First-principles data

AlIn3P3As (Pm, #6) | GGA-PBE | lattice constant a 6.828 Å | lattice constant b 4.169 Å | lattice constant c 7.201 Å | density 4.369 g/cm³ | mean distance to the nearest neighbour 2.491 Å | β of the conventional cell 90.10 °
MnGeSSe (Pm, #6) | LDA | magnetic moment 1.18 μB per atom